Calculated properties

According to r²SCAN, a Ge-on-Al substitution (GeAl) (next to 2 Ir and 6 Rh) in IrRh₅Al₆ (space group No. 12) (1 in 18) has an a-axis lattice constant of 4.222 Å, a b-axis lattice constant of 12.66 Å, a lattice constant c of 5.964 Å, a mean distance between the dopant and its 8 nearest neighbours of 2.568 Å and a change in cell volume per atom of 0.321 %. According to HSE, a Fe-on-Te substitution (FeTe) (site 1 of 5) in Ga₇Te₁₀ (space group No. 155) (1 in 20) has a calculated largest gap near E_F of 0.967 eV, a calculated highest occupied to lowest unoccupied eigenvalue gap of 0.967 eV, a total magnetic moment per cell of 2 μ_B and a maximum spin magnetic moment on a single atom of 2.856 μ_B. At the r²SCAN+D3(BJ)-ATM level, HfGaAl (space group No. 129) shows a heat of formation of -0.46 eV atom⁻¹. At the optB86b-vdW level, famatinite-type Cu₃AsSe₄ shows an electronic density of states near the Fermi level (within about 0.4 eV) of 0.390 states/eV per atom. According to r²SCAN, a neutral Te vacancy (VTe) in Pd₄Ag₃Te (space group No. 139) (32-atom cell) has an electronic density of states near the Fermi level (within about 0.4 eV) of 0.353 states/eV per atom. At the GGA-PBEsol level, Bi₂AsS₂(010) (space group No. 12) (8.1 Å film) shows a γ_surf of 0.59 J m-2. According to GGA-PBEsol, CaZrIr₂(110) (space group No. 123) (4.5 Å film) has a γ_surf of 1.48 J m-2. At the r²SCAN+rVV10 level, a 2D sheet of TaCoTe₂ (space group No. 14) (1 layer) shows a work function of 4.53 eV. According to GGA-PBEsol, Ru₄Ni(001) (space group No. 71) (6.5 Å film) has a work function of 4.40 eV. At the r²SCAN level, a Cl-on-O substitution (ClO) (5-fold site) in perovskite YTiO₃ (space group No. 62) (1 in 24) shows a total magnetic moment per cell of 9 μ_B and a maximum spin magnetic moment on a single atom of 0.855 μ_B. According to GGA-PBEsol, ordered PdTeSe₀.₅S₀.₅(100) (space group No. 4) (12.2 Å film) has an average nearest-neighbor distance ⟨d_NN⟩ of 2.417 Å, a height difference between the highest and lowest nuclei in the film of 11.46 Å and a minimum nearest-neighbour distance of 2.269 Å. According to HSE12s, Rh₂Sn₃ (space group No. 194) has a calculated bandgap of 0.00 eV.